Computed values

crystal  space group  system  method  remark  result
N_Si defect near the polar-face SiO2/4H-SiC interface  -  0.6 Å into the 4H-SiC from interface 2, the C face, (000-1), of 4H-SiC against SiO2, at a site bonded to 4 C  HISS  one site in one model; one charge is only metastable; includes a wider rearrangement of the stack; the same calculation in HSE06 missed its lab check  trap energy ET − EV for the -1/-2 transition, with EV of 4H-SiC 4.65 eV; trap energy ET − EV for the -1/-3 transition, with EV of 4H-SiC 4.58 eV; trap energy ET − EV for the -2/-3 transition, with EV of 4H-SiC 4.50 eV
single Fe adatom at a close-packed step on vicinal Nb(110)  -  -  transition-state theory on PBEsol  the same calculation in r2SCAN+rVV10 missed its lab check on barriers; the adatom is metastable, as it's lower once it enters or rearranges the surface  hop frequency per pathway on the terrace at 25 °C 3e+06 s⁻¹; hop frequency per pathway on the terrace at 100 °C 4.4e+07 s⁻¹; hop frequency per pathway on the terrace at 250 °C 9.4e+08 s⁻¹; hop frequency per pathway on the terrace at 400 °C 5.2e+09 s⁻¹
decomposition of surface-bound Si3H8 to surface-bound SiH3SiHSiH3 and H on Si-terminated CoSi2(111) bearing a Cp precoverage of 4.0 per nm²  -  1.49 nm² cell  RPBE//rev-vdW-DF2  the layer has a lower arrangement that the search missed; the barrier may be too high, as the path starts above the reactants' lowest state  transition-state energy relative to the gas-phase reactant 2.37 eV
amorphous In-Zn oxide (In:Zn = 1:3)  -  O atom (bonded to 1 In and 3 Zn; 2.59 Å from the defect) at two interstitial H from a split H2 (charge 0; as one H on metal and a hydroxyl; the metals nearest to either H are Zn at 1.6 Å, Zn at 1.7 Å, Zn at 2.5 Å, Zn at 2.5 Å and In at 2.7 Å)  HSE06 on r2SCAN geometries  such values missed their lab check; a learned potential made the glass; includes a lasting rearrangement of the glass  ¹⁷O QCC (C_Q) 2.47 MHz
wurtzite beryllium monoxide  -  Ga incorporated on the Be sublattice (GaBe), charge +1  r2SCAN + T-matrix  not checked against measurements; the defect's scattering is probably a little low; a charged defect's resonance can depend on the cell's size  lowest phonon scattering resonance frequency (sharp or broad) from phase-shift analysis 5.2 THz
2H-aluminium nitride  -  Ge–vacancy complex (GeAl–VN), charge -3, spin 1/2, about Cs symmetry, nucleus: N with 4 Al at 1.80 to 2.14 Å, 3.0 Å from the atom with the most spin  HSE06  -  net p-electron spin within the atom's projector augmented-wave sphere 0.013 electrons
alpha-quartz silicon(IV) oxide  -  Ga–Ge complex (GaSi–GeSi), charge 0, spin 1/2, about C1 symmetry, nucleus: O with 1 Si at 1.62 Å and 1 Ge at 1.71 Å, 2.8 Å from the atom with the most spin  r2SCAN on HSE06 geometries  HSE06, which gave the structure, may spread the hole too far  ¹⁷O quadrupolar coupling constant CQ -6.65 MHz; site spin magnetisation (Voronoi-cell integration) 0.043 electrons
slab of GaN with Si3N4-covered polar faces  -  N atom (bonded to 2 Si at 1.68 to 1.72 Å and 1 Ga at 1.91 Å; 2.7 Å from the defect's centre; 1.1 Å into the amorphous Si3N4 from the interface at the Ga face (0001) of GaN) at an N dangling bond (backed by two Si and one Ga) (charge -1; 1.2 Å into the amorphous Si3N4 from the interface at the Ga face (0001) of GaN) in a stack  PBEsol ΔSCF on HSE06 geometries  atoms' shifts narrowly missed their lab check; one small model of the interface; includes this model's interface dipole  ΔBE(N 1s) vs. the interior average of defect-free GaN -1.10 eV; initial-state component of the N 1s binding-energy shift, referenced to the average peak position inside the pristine GaN -1.72 eV; N 1s core-level shift due to final-state screening, measured from the interior average of the GaN with the defect absent 0.62 eV
hydroxylated α-Al2O3(0001) surface bearing 15.3 bridging OH per nm²  -  reaction O-SiH(NMe2)2* + H2O → O-SiH(NMe2)(OH)* + HNMe2 (co-reactant's ligand exchange; following O-H* + SiH(NMe2)3 → O-SiH(NMe2)2* + HNMe2; the grafted Si is bonded to one O of the surface), 1.37 nm² cell  r2SCAN+rVV10  -  E_HOMO − E_vac of the slab after the reaction step with any gaseous product removed -5.48 eV; slab LUMO energy relative to vacuum after the reaction step (any gaseous product removed) -0.79 eV; difference in surface-normal dipole per cell, reacted surface without any gaseous product minus the step's starting surface (positive towards the vacuum) -0.33 e Å
surface reaction SiH2Cl2_ad → SiHCl2_ad + H_ad on Si-terminated NbSi2(10-12) in the presence of 6.5 coadsorbed Br per nm²  -  1.53 nm² cell  harmonic transition-state theory on r2SCAN+rVV10//rev-vdW-DF2  the same calculation in rev-vdW-DF2 missed its lab check on clean surfaces' barriers; the surface itself rearranges; an adsorbed state may be short-lived; the layer rearranges into a higher form than its reference, and a lower one may exist  log10(kf/s⁻¹) at 200 °C -1.8; log10(kf/s⁻¹) at 300 °C 0.5; log10(kf/s⁻¹) at 400 °C 2.1
monoclinic HfO2  P21/c  La on Hf's site next to S on O's site, charge +1, on the O site with 3 Hf at 2.04 to 2.14 Å, atom: Hf with 6 O at 2.03 to 2.26 Å and 1 S at 2.52 Å, 2.3 Å from the defect  r2SCAN ΔSCF  such values missed their lab check, which had only other elements; the frozen core may make Hf's shifts 10 to 20% too large  change in hafnium 4f binding energy from its perfect-crystal value 0.22 eV; initial-state Hf 4f binding-energy shift with respect to the pristine crystal 0.38 eV; final-state term of the Hf 4f CLS (referenced to the defect-free bulk) -0.16 eV
ZrSiO4 in the amorphous state  -  one Ar atom, at one cell's bottleneck, in a ring of 3 Zr, 3 Si and 6 O atoms, centred 0.77 Å from the nearest atom of the undisturbed glass, closest contact Ar to O 2.54 Å, at the transition state  r2SCAN+rVV10  a learned potential made the glass; bonds of the glass change  highest harmonic frequency of the guest (host atoms fixed) 280 cm-1; ω_harm of the guest (2nd highest mode, fixed host) 220 cm-1
the gas-phase ligand exchange SiH2I2 + Al(CH3)2Cl → SiHClI2 + AlH(CH3)2  -  -  PW6B95-D3(BJ)//ωB97X-D3(BJ)  not checked against measurements; the saddle lies below the separated products  enthalpy of activation at 298 K (singlet pathway, from separated reactants) 63.9 kJ/mol
Y atom inserted into amorphous W64B20N16  -  relaxed from the largest voids, mean over sites  r2SCAN  not checked against measurements; a learned potential made the glass  incorporation energy with respect to bulk Y -0.63 eV
TS for gas-phase protolytic ligand exchange between MoF5 and (CH3)2NNH2 forming Mo(CH3N(CH3)NH)F4 with release of HF  -  doublet path  ωB97X-D3(BJ)  -  H-F distance (forming bond) 1.11 Å; Mayer bond order of the developing hydrogen–fluorine bond 0.56
NbN  Fm-3m  in shear on (110) along [001], other stresses relaxed  r2SCAN  in r2SCAN the structure is unstable, or nearly so, even before it's strained  change in volume when sheared to 1.4% strain 0.0 %; change in volume when sheared to 3.5% strain 0.0 %; change in volume when sheared to 7% strain 0.0 %; change in volume when sheared to 10.5% strain 0.0 %; change in volume when sheared to 14% strain 0.1 %; change in volume when sheared to 14.9% strain 0.1 %
gaseous SnH3(vinyl)  -  name: trihydrido(vinyl)tin  binary-encounter-Bethe (BEB) theory on G0W0 levels//ωB97X-D3(BJ)  not checked against measurements  electron collisional ionisation rate coefficient in a Maxwellian plasma with kT_e = 2 eV 2.9e-16 m³/s; electron collisional ionisation rate coefficient in a Maxwellian plasma with kT_e = 3 eV 2.5e-15 m³/s; electron collisional ionisation rate coefficient in a Maxwellian plasma with kT_e = 5 eV 1.6e-14 m³/s; electron collisional ionisation rate coefficient in a Maxwellian plasma with kT_e = 10 eV 8.2e-14 m³/s
scandium incorporated substitutionally at one lattice site 4.0 Å into ferromagnetic cobalt from its (0001) surface  -  -  rev-vdW-DF2  this method missed its lab check on pure metals  substitution energy of Sc for Co relative to solid Sc and ferromagnetic bulk Co 0.10 eV
SiH2Cl* → SiH2* + Cl* on the Sc/Si-terminated ScSi(010) surface (lattice constants c < a < b)  -  -  harmonic transition-state theory on r2SCAN+rVV10//rev-vdW-DF2  the same calculation in rev-vdW-DF2 missed its lab check on barriers  log10(kf/s⁻¹) at 200 °C 12.3; log10(kf/s⁻¹) at 300 °C 12.4; log10(kf/s⁻¹) at 400 °C 12.4; log10 of the backward rate constant in site⁻¹ s⁻¹ at 300 °C and unit coverages 1.2
elemental ruthenium  No. 194  Cu_Ru–S_Ru defect pair, 96-site supercell, 3.42 Å apart, on lattice sites 3.79 Å apart, sharing 4 host neighbours  RPBE on rescaled r2SCAN geometries  the same calculation in r2SCAN missed its lab check on indium's pairs in Cu and Ag  binding energy (positive for attraction) 0.071 eV
anatase titanium(IV) oxide  -  N incorporated on the O sublattice (NO), net spin 1 μB at charge 0 and 0 μB at charge -1  HISS  one charge is never the lowest (negative U); such values missed their lab check  E(q = 0, Req of q = -1) − E(q = 0, Req of q = 0) 1.30 eV; mean number of phonons emitted (Huang–Rhys factor) on relaxing in charge state 0 from the charge -1 geometry 22; effective phonon energy at charge 0, 0/-1 configuration coordinate 54 meV; E(q = -1, Req of q = 0) − E(q = -1, Req of q = -1) 1.31 eV; mean number of phonons emitted (Huang–Rhys factor) on relaxing in charge state -1 from the charge 0 geometry 21; effective phonon energy at charge -1, 0/-1 configuration coordinate 59 meV
a 2-atom W cluster on bare GaN(10-10)  -  lowest form found, unreacted with the surface  PBEsol  the same calculation in r2SCAN+rVV10 missed its lab check; the intact adatom is only metastable; rests on an intact structure that is metastable against reacting with the surface  Eb = [n E_adatom/slab − E_cluster/slab − (n − 1) E_slab]/n 0.75 eV; adatom detachment energy (one atom, final state an isolated adatom) 1.50 eV
H2* → 2 H* on PF3-precovered Ir(111) (2.9 PF3/nm²)  -  1.03 nm² cell  r2SCAN+rVV10//rev-vdW-DF2  not checked against measurements  ΔrE for separately adsorbed species -1.06 eV
amorphous indium gallium zinc oxide with an atomic ratio of In:Ga:Zn = 1:3:6  -  Ga atom (bonded to 4 O at 1.80 to 1.87 Å), defect-free, quenched sample 6  LAK on r2SCAN geometries  such values missed their lab check; a learned potential made the glass  ⁷¹Ga quadrupolar coupling constant C_Q 18.7 MHz
aqueous-phase Hf–O bond scission via O-attack of NH2OH on the HfO2 model cluster Hf(OH)3-OHf(OH)3  -  3 further explicit waters, etchant at 1 mol/L, a path on which the metal first binds the new group  LC-ωPBE-D3(BJ)/SMD//B3LYP-D4  this method missed its lab check; the change with temperature is unreliable; the metal has fewer neighbors than in many solids, so may react far more easily than its film; the metal may hold too few waters; ωB97M-V's barriers on metals are below measured ones; forms with a further bridge, which can be much lower, were left out  per-bond log10 TST rate (rate in s⁻¹) for 1 M etchant at T = 80 °C 5.0
sinoite (disilicon dinitride oxide)  -  Ni incorporated on the Si sublattice (NiSi), charge 0, spin 2, about C1 symmetry, nucleus: Ni with 1 O at 1.77 Å and 3 N at 1.84 to 1.90 Å, part of the defect and with the most spin  r2SCAN on HSE06 geometries  not checked against measurements  ⁶¹Ni quadrupole coupling constant -21.3 MHz
MgO  Fm-3m  Sn on Mg's site, net spin 0 μB at charge +2 and 1 μB at charge +1  r2SCAN  one charge is never the lowest (negative U); such energies were too low in their lab check  vertical photoionization energy for electron emission from charge state +1 3.47 eV; vertical PL energy, valence band hole captured by the defect at q = +1 2.22 eV
thermal ALD of Mo5Si3 on Si-terminated Mo5Si3(110) from MoOCl4, then Si2H6  -  doses: 10 Pa for 2 s then 100 Pa for 10 s, with 5 s purges  a mean-field microkinetic model on rev-vdW-DF2 (worse than guessing on published processes)  this model missed its lab check; saturation is unsure, as dense layers rebuild the surface; no growth of Mo5Si3, with solid SiO2 favoured; that may be false, as this functional puts deposition too far uphill  net Mo growth per cycle at 400 °C 0.00 atoms/nm²; net Si growth per cycle at 400 °C 0.00 atoms/nm²
AlPt  No. 198  substrate-free layer, 1.22 nm thick, parallel to the (100) plane, 10 atomic layers, both faces Al/Pt-terminated and cut 0.92 Å above the next Al/Pt layer, with 4.2 N atoms/nm² adsorbed in an ordered layer on the top face, 300 K, current along the less conductive in-plane <100> axis  PBEsol + non-self-consistent spin-orbit coupling on rescaled r2SCAN geometries  not checked against measurements  Sharvin conductance per width GSh/W at a Fermi-level offset of -0.2 eV 3.34 G₀/nm; Sharvin conductance per width GSh/W at a Fermi-level offset of -0.1 eV 3.19 G₀/nm; Sharvin conductance per width GSh/W at a Fermi-level offset of +0.1 eV 3.23 G₀/nm; Sharvin conductance per width GSh/W at a Fermi-level offset of +0.2 eV 3.69 G₀/nm
a-In-Ga-O (cation ratio In:Ga = 3:1)  -  metal with a share of the trapped electrons at interstitial H (charge -1; with two electrons trapped on metals)  r2SCAN ΔSCF  not checked against measurements; a learned potential made the glass; some sites may ionize in a larger cell; some sites aren't minima in HSE06; some sites include a lasting rearrangement of the glass; most sites are probably less stable than at charge +1  1-standard-deviation spread of the Ga 2p XPS chemical shift over the 8 sites at which that atom is gallium 0.25 eV
ceria (CeO2)  Fm-3m  vacancy of O, charge +2, atom: O with 4 Ce at 2.30 to 2.50 Å, 2.5 Å from the defect  PBEsol ΔSCF on r2SCAN geometries  such values missed their lab check  change in oxygen 1s binding energy from its perfect-crystal value 0.25 eV
gas-phase dissociative electron attachment e⁻ + Te(NH2)(OtBu) → Te(NH2)⁻ + OtBu  -  -  B2GP-PLYP-D3(BJ)//ωB97X-D3(BJ)  not checked against measurements  Eth (thermochemical, 0 K) 0.92 eV